DFT results

1. reaction Mo(CH2CHCH2)Cp(CO)2(g) + 3 H2(g) → Mo(s) + 4 C2H4(g) + 2 CO(g): CCSD(T) with measured sublimation enthalpies ΔH$_{rxn}$(298 K) 1.22 eV
2. reaction Rh(hfac)(CO)2(g) + 2 NH3(g) → Rh(s) + CF3CHO(g) + 2 HCN(g) + 3 CO(g) + 1/2 H2(g) + 3 HF(g), hfac: hexafluoroacetylacetonate: CCSD(T) with measured sublimation enthalpies ΔH$_{rxn}$(298 K) 3.01 eV
3. reaction NbCp(CO)4(g) + 4 SiH3Cl(g) → NbSi2(s) + 5/3 CH3CCH(g) + 2 SiCl2(g) + 4 CO(g) + 31/6 H2(g): ωB97M-V with measured sublimation enthalpies and rev-vdW-DF2's formation energy of the solid (remark: this method missed its lab check) ΔH$_{rxn}$(298 K) 4.56 eV
4. reaction 5 TaF5(g) + 37/4 SiHCl3(g) + 37/4 H2(g) → Ta5Si3(s) + 25/4 SiF4(g) + 111/4 HCl(g): ωB97M(2) with measured sublimation enthalpies and rev-vdW-DF2's formation energy of the solid (remark: the same calculation in ωB97M-V missed its lab check) ΔH$_{rxn}$(298 K) 9.60 eV
5. reaction Ru(dmbd)(CO)3(g) + 15 O3(g) → Ru(s) + 9 CO2(g) + 5 H2(g) + 15 O2(g), dmbd: 2,3-dimethylbutadiene: CCSD(T) with measured sublimation enthalpies ΔH$_{rxn}$(298 K) -54.12 eV
6. overall reaction MoCl$_5$(g) + (13/4) SiH$_3$CH$_3$(g) = MoSi$_2$(s) + (5/4) SiCl$_4$(g) + (13/4) H$_2$(g) + (13/4) CH$_4$(g): ωB97M(2) with measured sublimation enthalpies and rev-vdW-DF2's formation energy of the solid (remark: the same calculation in ωB97M-V missed its lab check) ΔH$_{rxn}$(298 K) -7.00 eV
7. reaction 3 MoH2Cp2(g) + 1/3 Si3H8(g) → Mo3Si(s) + 6 CpH(g) + 4/3 H2(g): ωB97M-V with measured sublimation enthalpies and rev-vdW-DF2's formation energy of the solid (remark: this method missed its lab check) ΔH$_{rxn}$(298 K) -2.66 eV
8. reaction 7 Al(CH3CH(CH2)CH3)3(g) + TiF4(g) → Al3Ti(s) + 4 Al(CH3CH(CH2)CH3)2F(g) + 13 CH3C(CH2)CH3(g) + 13/2 H2(g): CCSD(T) with measured sublimation enthalpies and rev-vdW-DF2's formation energy of the solid ΔH$_{rxn}$(298 K) 5.94 eV
9. reaction Ni(tmeda)Cl2(g) + 2 SiH3CH3(g) → NiSi2(s) + tmeda(g) + C2H2(g) + 4 H2(g) + 2 HCl(g), tmeda: tetramethylethylenediamine: ωB97M(2) with measured sublimation enthalpies and rev-vdW-DF2's formation energy of the solid (remark: the same calculation in ωB97M-V missed its lab check) ΔH$_{rxn}$(298 K) 3.72 eV
10. overall reaction TaCl$_5$(g) + (9/2) Si$_2$H$_6$(g) = TaSi$_2$(s) + (5/2) SiCl$_2$(g) + (9/2) H$_2$(g) + (9/2) SiH$_4$(g): CCSD(T) with measured sublimation enthalpies and rev-vdW-DF2's formation energy of the solid ΔH$_{rxn}$(298 K) 0.70 eV
11. reaction Co(acac)2(g) + 2 SiH4(g) → CoSi2(s) + 3 C2H2(g) + 4 CO(g) + 8 H2(g), acac: acetylacetonate: ωB97M-V with measured sublimation enthalpies and rev-vdW-DF2's formation energy of the solid (remark: this method missed its lab check) ΔH$_{rxn}$(298 K) 9.13 eV
12. reaction 1/3 [CuCl]3(g) + 1/3 NH3(g) → Cu(s) + 1/6 N2(g) + HCl(g): ωB97M(2) with measured sublimation enthalpies (remark: the same calculation in ωB97M-V missed its lab check) ΔH$_{rxn}$(298 K) 0.28 eV
13. reaction Ta(CH3)3Cl2(g) + 5 Al(CH3)3(g) → Al3Ta(s) + 3/2 Al(CH3)2Cl(g) + 1/2 AlCl(g) + 15 CH3(g): ωB97M-V with measured sublimation enthalpies and rev-vdW-DF2's formation energy of the solid (remark: this method missed its lab check) ΔH$_{rxn}$(298 K) 24.13 eV
14. reaction Co(CH2CHCH2)(CO)3(g) → Co(s) + 1/2 C2H4(g) + C2H2(g) + 3 CO(g) + 1/2 H2(g): ωB97M-V with measured sublimation enthalpies (remark: this method missed its lab check) ΔH$_{rxn}$(298 K) 2.12 eV
15. reaction Ti(N(CH3)2)3Cp(g) + Si2H6(g) → TiSi2(s) + 3 CH3NCH2(g) + 5/2 C2H4(g) + 2 H2(g): ωB97M(2) with measured sublimation enthalpies and rev-vdW-DF2's formation energy of the solid (remark: the same calculation in ωB97M-V missed its lab check) ΔH$_{rxn}$(298 K) 3.12 eV
16. reaction Ni(CH2CHCH2)Cp(g) + 3 AlH3(N(CH3)3)(g) → NiAl3(s) + 3/2 CpH(g) + 3 N(CH3)3(g) + 4 H2(g) + 1/2 CH4(g): ωB97M-V with measured sublimation enthalpies and rev-vdW-DF2's formation energy of the solid (remark: this method missed its lab check) ΔH$_{rxn}$(298 K) -2.57 eV
17. reaction 7/6 Al(CH3)3(g) + TiI4(g) → TiAl(s) + 1/6 AlI3(g) + 7/2 CH3I(g): ωB97M-V with measured sublimation enthalpies and rev-vdW-DF2's formation energy of the solid (remark: this method missed its lab check) ΔH$_{rxn}$(298 K) 2.26 eV
18. reaction WOCl4(g) + 2 SiCl4(g) + 7 H2(g) → WSi2(s) + 12 HCl(g) + H2O(g): ωB97M-V with measured sublimation enthalpies and rev-vdW-DF2's formation energy of the solid (remark: this method missed its lab check) ΔH$_{rxn}$(298 K) 5.25 eV
19. reaction 1/2 [IrCl3]2(g) + 1/2 B2H6(g) → Ir(s) + BCl3(g) + 3/2 H2(g): ωB97M-V with measured sublimation enthalpies (remark: this method missed its lab check) ΔH$_{rxn}$(298 K) -3.92 eV
20. reaction Ru(EtCp)2(g) + SiH4(g) → RuSi(s) + 2 cyclo[C(CHCH3)CHCHCHCH](g) + 3 H2(g): ωB97M(2) with measured sublimation enthalpies and rev-vdW-DF2's formation energy of the solid (remark: the same calculation in ωB97M-V missed its lab check) ΔH$_{rxn}$(298 K) 1.87 eV
21. reaction Co(CO)3(NO)(g) + SiHCl3(g) + 7/2 H2(g) → CoSi(s) + 3 CO(g) + 3 HCl(g) + NH3(g) + H2O(g): ωB97M(2) with measured sublimation enthalpies and rev-vdW-DF2's formation energy of the solid (remark: the same calculation in ωB97M-V missed its lab check) ΔH$_{rxn}$(298 K) 1.34 eV
22. reaction 2 Ru(C6H6)(chd)(g) + 3 SiH3N(CH3)2(g) → Ru2Si3(s) + 2 C6H6(g) + 3 CH3NCH2(g) + 6 C2H2(g) + 8 H2(g), chd: 1,3-cyclohexadiene: ωB97M(2) with measured sublimation enthalpies and rev-vdW-DF2's formation energy of the solid (remark: the same calculation in ωB97M-V missed its lab check) ΔH$_{rxn}$(298 K) 12.59 eV
23. reaction Ni(CO)4(g) + SiH3N(CH3)2(g) → NiSi(s) + CH3NCH2(g) + 4 CO(g) + 2 H2(g): ωB97M(2) with measured sublimation enthalpies and rev-vdW-DF2's formation energy of the solid (remark: the same calculation in ωB97M-V missed its lab check) ΔH$_{rxn}$(298 K) 4.23 eV
24. the reaction Cu(hfac)2(g) + 2 [AlI3]2(g) + 4 H2(g) → CuAl2(s) + 2 Al(hfac)I2(g) + 8 HI(g), hfac: hexafluoroacetylacetonate: ωB97M-V with measured sublimation enthalpies and rev-vdW-DF2's formation energy of the solid (remark: this method missed its lab check) ΔH$_{rxn}$(298 K) 4.39 eV
25. reaction Ru(acac)3(g) + 6 Al(C2H5)3(g) → RuAl6(s) + 3 CH3CHCHC(CH3)O(g) + 27/2 C2H4(g) + 9/2 C2H6(g) + 3 H2O(g), acac: acetylacetonate: ωB97M-V with measured sublimation enthalpies and rev-vdW-DF2's formation energy of the solid (remark: this method missed its lab check) ΔH$_{rxn}$(298 K) 5.05 eV
26. the reaction Ir(EtCp)(cod)(g) + Al(C2H5)3(g) → IrAl(s) + cyclo[C(CCH2)CHCHCHCH](g) + 7 C2H4(g) + H2(g), cod: 1,5-cyclooctadiene: CCSD(T) with measured sublimation enthalpies and rev-vdW-DF2's formation energy of the solid ΔH$_{rxn}$(298 K) 4.89 eV